Calculated properties

Compound & Space group & System & Theory & Remark & Result \\
\hline
orthorhombic WMoSi$_4$ & Cmme & - & r2SCAN & - & density of states within about 0.4 eV of the Fermi energy 0.090 states/eV per atom \\
triclinic Ge$_5$Si$_7$ & P1 & substitutional aluminum on the germanium site (site 5 of 5), 1 in 10 & r2SCAN & doubtful: it includes the strain energy of another functional's geometry & ΔE$_{sub}$ 0.8 eV \\
monoclinic ScInN$_2$ & C2/m & - & PBEsol & - & a 10.69 Å; lattice parameter b 3.232 Å; length of lattice vector c 5.567 Å \\
Nb2CN & P-3m1 & - & PBEsol & - & a 3.019 Å; length of lattice vector c 16.25 Å \\
B2 YZn & - & substitutional mercury on the zinc site, 1 in 16 & SCAN & doubtful: it includes the strain energy of another functional's geometry & ΔE$_{sub}$ -0.7 eV \\
WSSe & - & neutral W vacancy in a sheet, 36-atom cell, from the pure elements & MACE-MPA-0+D3(BJ) (machine-learned potential) & - & E$_f$ 3.4 eV \\
rock-salt scandium monosulfide & Fm-3m & - & r2SCAN & - & density of states within about 0.2 eV of the Fermi energy 0.519 states/eV per atom; mean Fermi velocity ⟨v$_F$⟩ 7.454 10⁵ m/s \\
rhombohedral HfTiC$_2$ & R-3m & substitutional silver on the titanium site, 1 in 7 & LDA & - & density of states within about 0.4 eV of the Fermi energy 0.221 states/eV per atom \\
Pt2Mo-type VNi$_2$ & - & (100) slab, 6.2 Å film & r2SCAN & - & ⟨d$_{NN}$⟩ 2.392 Å; extent of the slab's atomic coordinates along the surface normal 4.821 Å; min. internuclear distance 2.354 Å \\
monoclinic Sb$_4$Se$_3$Te$_3$ & C2/m & sheet, 1 layer & SCAN & - & ionisation energy 5.2 eV \\
trigonal Al$_6$PAs$_5$ & P3m1 & neutral arsenic vacancy (site 1 of 5), 36-atom cell & LAK & - & calculated width of the largest electronic gap close to E$_F$ 0.737 eV; calculated energy separation between the highest filled and lowest empty states 0.000 eV \\
4H-lead iodide & - & sheet, 3 layers & HSE06@PBE & - & electron affinity (EA) 3.6 eV \\
orthorhombic Ba$_2$SnPbZr$_4$O$_{12}$ & Amm2 & - & MACE-MPA-0 (machine-learned potential) & - & G$_{VRH}$ 56.59 GPa; polycrystalline Young's modulus (Hill) 148.1 GPa; frequency of the highest optical mode at Γ in the computed cell 750.0 cm-1; ν (Hill average) 0.309; longitudinal sound velocity v$_l$ (polycrystalline) 5.711 km/s; shear sound speed (polycrystalline) 3.005 km/s \\
cubic BeNi & Pm-3m & (110) slab, 7.3 Å film & r2SCAN+rVV10 & - & surface energy γ 2.8 J m⁻² \\
rhombohedral TiMo$_3$Al$_3$ & R3 & substitutional zirconium on the titanium site, 1 in 5 & revTPSS & - & density of states within about 0.4 eV of the Fermi energy 0.784 states/eV per atom \\
NiS & Fm-3m & (001) surface, 14.0 Å film & PBEsol & - & vacuum work function 5.2 eV \\
Hf2Ti3CN4 & R3m & neutral Ti-on-Hf antisite (next to 3 C and 3 N), 40-atom cell & r2SCAN & - & average outward displacement of the defect's nearest neighbors -0.038 Å; largest host-atom relaxation distance 0.045 Å \\
monoclinic Sc$_2$AlGaO$_6$ & Cm & - & PBEsol & - & ΔE$_f$ -3.1 eV per atom \\
Zr3Al & P63/mmc & (0001) surface, 7.5 Å film & AM05 & - & density of states within about 0.2 eV of the Fermi energy 1.763 states/eV per atom \\
orthorhombic zirconia & Pnma & substitutional nitrogen on the oxygen site (3-fold site), 6.25% N & PBEsol & doubtful & largest local magnetic moment (spin contribution) 0.491 μB \\
LiSbTe2 & P-3m1 & neutral Te vacancy, 36-atom cell, from the pure elements & SevenNet-l3i5+D3(BJ) (machine-learned potential) & - & E$_f$ 1.5 eV \\
monoclinic Mg$_5$Cd & C2/m & (010) slab, 4.8 Å film & PBE & - & surface energy γ 0.7 J m⁻² \\
monoclinic Hg$_2$Zn$_3$S$_3$Se$_2$ & Cm & - & PBE & - & a 7.030 Å; lattice parameter b 4.067 Å; length of lattice vector c 17.06 Å; crystallographic density D$_x$ 5.853 g cm⁻³; ⟨d$_{NN}$⟩ 2.439 Å; mean interatomic distance between sulfur and its 4 nearest neighbouring atoms 2.468 Å \\
tetragonal MgHg$_4$Te$_5$ & I-4m2 & (100) slab, 6.9 Å film & PBEsol & - & calculated band gap E$_g$ 0.8 eV \\